| compound | system | method | remark | log10 of the site-normalised net rate (s⁻¹) at 150 °C, parallel reactions not considered | log10 of the site-normalised net rate (s⁻¹) at 250 °C, parallel reactions not considered | log10 of the site-normalised net rate (s⁻¹) at 350 °C, parallel reactions not considered | log10 of the site-normalised net rate (s⁻¹) at 450 °C, parallel reactions not considered |
|---|---|---|---|---|---|---|---|
| amorphous SiO2 surface with an OH density of 4.1 nm⁻² | reaction O-H* + SiMe2(tBu)(NMe2) → O-SiMe2(tBu)* + HNMe2 (SiMe2(tBu)(NMe2) = (tert-butyl)(dimethylamino)dimethylsilane), surface cell area 1.45 nm², p = 10 Pa | transition-state theory on rev-vdW-DF2//r2SCAN+rVV10 | this method missed its lab check on sticking probabilities; a lower path may exist; one patch of a glass that a learned potential made; the slab has a lower form | -1.6 | -2.0 | -2.2 | -2.3 |